First-principles data

compound	theory	remark	Em of the substitutional Ir–Rh vacancy pair along [1-20] [eV]	Ir interstitial/interstitialcy migration energy, [001] direction [eV]	Ir interstitial/interstitialcy migration energy, [1-20] direction [eV]
Ir diffusion along the Σ5(210)[001] STGB in fcc Rh	r2SCAN	this method missed its lab check	1.37	1.02	1.32